{"compound": "trigonal Mo5Si2N4Te6S2", "space_group": "P3, trigonal", "method": "r2SCAN with the gap of HSE06, with independent particles", "highest principal refractive index at 1550 nm": 3.64}